Simulation summary

compound & case & functional & remark & core-level Ru 3d5/2 binding energy (from the Fermi level, calibrated to one measured line) [eV] & core-level Ru 3d5/2 binding-energy shift (relative to the substrate's own line) [eV] \\
\hline
bare Ru(0001) & surface Ru atom (bonded to 9 Ru, and to O of the adsorbate; level with the adsorbate-free surface's top heavy atom; one of 3 alike) beside the adsorbed product of the step Cu(acac)2 → Cu(acac)* + acac*, coverage 0.99 per nm² & PBEsol ΔSCF on r2SCAN+rVV10 geometries & its lab check passed, but had no case like this; the product may have lower forms & 279.92 & -0.07 \\